Calculated properties

Formula & Symmetry & Theory & Cohesive energy with spin-orbit coupling [eV/atom] \\
\hline
KHfPS5 & C2/m & r2SCAN+rVV10 & 4.45 \\
MgZn2WO6 & R3 & r2SCAN & 5.11 \\
Lu2WO6 & P212121 & r2SCAN & 6.92 \\
Hf2ON2 & P2/c & r2SCAN & 7.26 \\